Calculated properties

With r2SCAN+D4, we obtain for Mg2CdZnTe4 (Cm) a computed smallest direct gap of 1.851 eV.
Calculations on Zr6CN3 (R3, #146) (-4.5% (0001) biaxial strain) with DFT-r2SCAN yield a strain normal to the (0001) plane of 3.239 %.
Calculations on CaY2Ta2O9 (I4/mmm) (at 4 GPa) with DFT-PBEsol yield a hole mass (harmonic mean over directions) of 1.694 m_e.
With DFT-r2SCAN, we obtain for Ge7C (P3m1) (+1.6% biaxial strain in the (0001) plane, other dimensions held) a mean distance to the nearest neighbour of 2.304 Å, a shortest distance from C to its first shell of neighbours of 2.018 Å and a longest distance from C to its first shell of neighbours of 2.318 Å.